Calculated properties

LiMnP2O7 [P2_1] by r²SCAN => maximum atom-resolved spin moment 3.780 Bohr magnetons
GdLaBr6, two-dimensional (2D) nanosheet, lattice fixed to that of GdYBr6 by DFT-LDA => maximum atom-resolved spin moment 6.903 Bohr magnetons